{"compound": "FeVO3", "space_group": "C2/m", "method": "r2SCAN+rVV10", "magnetic moment per atom [μB/atom]": 0.60, "experiment": "FeVO3 (phase not stated): saturation moment per atom 0.03 μB (4.2 K, at 11 kG, weak net moment, vibrating coil magnetometer)"}
{"compound": "TiCoAs", "space_group": "Pnma", "method": "r2SCAN", "crystal density [g/cm3]": 7.57, "energy above the convex hull of competing phases [meV per atom]": 95, "cohesive energy E_c [eV atom⁻¹]": 4.86, "DOS at the Fermi level [per eV per atom]": 0.19}
{"compound": "defect chalcopyrite ZnGa2S4", "method": "DD-RSH-CAM with spin-orbit coupling", "theoretical VBM–CBM gap [eV]": 4.12}
{"compound": "Cr3AlB2", "space_group": "Pmmn", "method": "r2SCAN", "volume per atom [Å³/atom]": 9.9}
{"compound": "LiFeCr2O8", "space_group": "P-4", "method": "r2SCAN", "crystal density [g/cm3]": 2.05, "energy above the convex hull of competing phases [meV per atom]": 49, "cohesive energy E_c [eV atom⁻¹]": 4.79}
{"compound": "SrCuTeF", "space_group": "P4/nmm", "method": "r2SCAN+rVV10", "ΔE_f [eV atom⁻¹]": -2.14}
{"compound": "KMgI3", "space_group": "P63/m", "method": "r2SCAN+rVV10", "crystal density [g/cm3]": 3.85, "energy above the convex hull of competing phases [meV per atom]": 43, "cohesive energy E_c [eV atom⁻¹]": 2.79}
{"compound": "Hf2WO7", "space_group": "P-3", "method": "PBE", "ΔE_f [eV atom⁻¹]": -2.86}
{"compound": "Sr2Pb2CuFeO6", "space_group": "Pnc2", "method": "r2SCAN+U", "largest atomic magnetic moment [μ_B]": 3.87, "spontaneous magnetization [T]": 0.00, "energy of the lowest non-ferromagnetic order relative to the ferromagnetic state [meV per magnetic atom]": -215}
{"compound": "La2NiOsI", "space_group": "P-6m2", "method": "r2SCAN", "shear modulus μ [GPa]": 25, "Young's modulus E [GPa]": 65}
{"compound": "TiNiSi-type LaPtSn", "space_group": "Pnma", "method": "r2SCAN+rVV10", "shear modulus μ [GPa]": 39, "Young's modulus E [GPa]": 103}
{"compound": "EuBeCl4", "space_group": "I4_1/a", "method": "r2SCAN", "largest atomic magnetic moment [μ_B]": 6.90, "spontaneous magnetization [T]": 0.59, "energy of the lowest non-ferromagnetic order relative to the ferromagnetic state [meV per magnetic atom]": 0.0}
{"compound": "RaCuScSe3", "space_group": "Cmcm", "method": "HSE06", "ΔE_f [eV atom⁻¹]": -1.67}
{"compound": "GdPt2Cd5", "space_group": "Immm", "method": "r2SCAN", "crystal density [g/cm3]": 10.78, "energy above the convex hull of competing phases [meV per atom]": 35, "cohesive energy E_c [eV atom⁻¹]": 3.06, "DOS at the Fermi level [per eV per atom]": 0.40}
{"compound": "AgNbO3", "space_group": "R3", "system": "no spin", "method": "r2SCAN", "crystal density [g/cm3]": 6.73, "cohesive energy E_c [eV atom⁻¹]": 5.64, "experiment": "AgNbO3 (phase not stated): density 6.8 g/cm³ (theoretical (X-ray) density)"}
{"compound": "BaCa2Si3O9", "space_group": "P-1", "method": "r2SCAN", "magnetic moment per atom [μB/atom]": 0.00}